Task: estimate the r²SCAN ΔSCF on r²SCAN+rVV10 geometries result for an O atom (in O2; bonded to O; accepting an H bond from N) of reacted O3 (split into O2 (on Si) and H2NO (with NH2 from the slab, with no bond to the surface)) on amorphous Si2N2O with 1.7 NH2, 3.4 OH and 3.4 NH per nm² (coverage 0.85 per nm²) (remark: not checked against measurements; one small patch, and a learned potential made the glass; the surface is metastable, as it has a lower form; other products may be lower).
Answer: initial-state part of the O 1s shift (relative to O bonded to 2 O in gaseous O3) -7.09 eV

Q: What does r²SCAN ΔSCF on r²SCAN+rVV10 geometries give for a surface O atom (bonded to Hf, and to N of the adsorbate; 0.4 Å above the adsorbate-free surface's top heavy atom; one of 2 alike) beside reacted NF3 (split into N (on O) and 3 × F (on Hf)) on clean monoclinic HfO2(001) slab (coverage 0.95 per nm²) (remark: its lab check passed, but had no case like this; the surface is metastable, as it has a lower form; other products may be lower)?
A: The ΔBE_initial(O 1s) vs. substrate peak is 1.83 eV.

Q: What does PBEsol ΔSCF on HSE06 geometries give for an O atom (bonded to 4 Zr at 2.18 to 2.44 Å; 4.6 Å from the defect's centre; 5.4 Å into the amorphous ZrO2 from the other interface) at an O vacancy (charge +1; spin moment 1 μB; 5.6 Å into the amorphous ZrO2 from the interface) in a stack of amorphous ZrO2 film on amorphous Al2O3 (remark: atoms' shifts narrowly missed their lab check; one small model of the interface; includes a wider rearrangement of the stack)?
A: The O 1s ΔBE (initial-state part, ref. mean BE inside a-ZrO2 without the defect) is 0.20 eV and the final-state term in ΔEB(O 1s), taking the interior mean of the defect-free amorphous ZrO2 as zero is -0.20 eV.

Task: estimate the r²SCAN ΔSCF on r²SCAN+rVV10 geometries result for an O atom (in CH3O3S; bonded to S, and to Al of the surface; accepting an H bond from O) of the adsorbed product of the step OH* + MeSO3H → O3SMe* + H2O on hydroxyl-terminated α-Al2O3(0001) at a bridging OH coverage of 15.3 nm⁻² (coverage 0.73 per nm²) (remark: not checked against measurements; the product may have lower forms).
Answer: initial-state part of the O 1s shift (relative to O bonded to S in gaseous MeSO3H) -0.42 eV

Q: What does PBEsol ΔSCF on HSE06 geometries give for an O atom (bonded to 2 Si at 1.66 to 1.67 Å with an angle of 142°; 1.7 Å from the defect's centre; 0.1 Å into the amorphous HfO2 from the interface) at a Si dangling bond (backed by two Si and one O) (charge 0; spin moment 1 μB; 0.5 Å into the Si from the interface) in a stack of Si(001)–HfO2 interface (remark: atoms' shifts narrowly missed their lab check; one small model of the interface)?
A: The O 1s binding-energy shift excluding final-state screening, vs. the same atom with no defect is 0.07 eV and the final-state contribution to the O 1s core-level shift relative to the same atom without the defect is -0.16 eV.

Task: estimate the r²SCAN ΔSCF on r²SCAN+rVV10 geometries result for an O atom (in CH3O3S; bonded to S, and to In of the surface; one of 3 alike) of the adsorbed product of the step OH* + MeSO3H → O3SMe* + H2O on hydroxylated bixbyite In2O3(111) surface with 3.4 bridging OH groups per nm² (coverage 0.56 per nm²) (remark: not checked against measurements; the product may have lower forms).
Answer: initial-state part of the O 1s shift (relative to O bonded to S in gaseous MeSO3H) 0.04 eV

Task: estimate the r²SCAN ΔSCF on r²SCAN+rVV10 geometries result for an O atom (in AlClHO; bonded to H and Al; accepting an H bond from O) of the adsorbed product of the step O-AlCl2* + H2O → O-AlCl(OH)* + HCl (earlier: AlCl3 monomer binds at O-H and loses Cl as HCl) on hydroxylated (0001) surface of hexagonal La2O3 with 10.0 OH groups per nm² (coverage 0.83 per nm²) (remark: its lab check passed, but had no case like this; one of several forms of this termination; the surface is metastable, as it has a lower form; the substrate's O line converged slowly; the product may have lower forms).
Answer: ΔBE_initial(O 1s) vs. substrate peak 1.18 eV

Q: What does PBEsol ΔSCF on HSE06 geometries give for an O atom (bonded to 2 Hf at 2.06 to 2.36 Å and 2 Zr at 2.14 to 2.28 Å; 2.4 Å from the defect's centre; 5.4 Å into the orthorhombic Hf0.5Zr0.5O2 from the interface) at an O vacancy (charge +1; spin moment 1 μB; 4.5 Å into the orthorhombic Hf0.5Zr0.5O2 from the interface) in a stack of orthorhombic-phase (100) Hf0.5Zr0.5O2 on top of a-SiO2 (remark: atoms' shifts narrowly missed their lab check; one small model of the interface; the alloy is an ordered stand-in)?
A: The O 1s binding-energy shift excluding final-state screening, vs. the same atom with no defect is 0.32 eV and the final-state contribution to the O 1s core-level shift relative to the same atom without the defect is -0.11 eV.